{"formula": "NbWTe4", "sg": "P-6m2", "case": "neutral W-on-Te antisite (next to 3 W), 24-atom cell, from the pure elements", "xc": "MACE-MPA-0 (machine-learned potential)", "remark": "doubtful: it includes the strain energy of another functional's geometry", "formation energy [eV]": 3.81}
{"formula": "tetragonal ZrTi2N3", "sg": "I4/mmm", "case": "neutral zirconium vacancy, vs. pure elements, 30 atoms/cell", "xc": "GGA-PBE", "formation energy [eV]": 3.12}
{"formula": "A15 Nb3Ir", "case": "neutral iridium-on-niobium antisite, 32-atom cell, Nb-rich growth conditions", "xc": "PET-OMAD-S (machine-learned potential)", "formation energy [eV]": 1.51}
{"formula": "monoclinic ordered ScTa0.5Nb0.5O4", "sg": "P2", "case": "neutral scandium vacancy (site 2 of 2), vs. pure elements, 24 atoms/cell", "xc": "r2SCAN+D3(BJ)", "remark": "doubtful: it includes the strain energy of another functional's geometry", "formation energy [eV]": 15.50}
{"formula": "tetragonal SrHBr", "sg": "P4/nmm", "case": "neutral interstitial bromine, vs. pure elements, 24 atoms/cell", "xc": "SevenNet-l3i5 (machine-learned potential)", "remark": "doubtful: a label or description may not fit the structure that was computed", "formation energy [eV]": 0.01}
{"formula": "B20 CoSi", "sg": "P213", "case": "neutral silicon vacancy, 32-atom cell, Si-rich growth conditions", "xc": "r2SCAN+rVV10", "formation energy [eV]": 2.32}
{"formula": "tetragonal KInTe2", "sg": "I4/mcm", "case": "neutral potassium-on-indium antisite, vs. pure elements, 32 atoms/cell", "xc": "PBE+D4", "remark": "doubtful: it includes the strain energy of another functional's geometry", "formation energy [eV]": 1.21}
{"formula": "NiAs-type AlAs", "sg": "P63/mmc", "case": "neutral As vacancy, 72-atom cell, As-rich", "xc": "GGA-PBEsol", "remark": "doubtful", "formation energy [eV]": 1.50}